At the r2SCAN on r2SCAN+rVV10 geometries level, a free-standing (201) film of 8 cation layers cut from antipolar orthorhombic (Pbca) HfO2 (indexed on a 10.0 × 5.2 × 5.0 Å cell, with 3 H2O taken up on each face per 74 Å² cell) (remark: not checked against measurements) shows an E$_{form}$ from bulk monoclinic P21/c and free molecular H$_2$O at 0 K of 201.3 meV per cation and an E(parent bulk) − E(monoclinic P21/c bulk) of 44.1 meV per cation. At the r2SCAN+rVV10 level, a slab model of the orthorhombic Pca21 Hf$_{0.5}$Zr$_{0.5}$O$_2$ (010) surface (free-standing, 2 cation layers) (polar axis c, Hf and Zr in alternate planes, with 2 H2O taken up on each face per 27 Å² cell) (remark: not checked against measurements) shows an E$_{form}$ from bulk monoclinic P21/c and free molecular H$_2$O at 0 K of -65.8 meV per cation.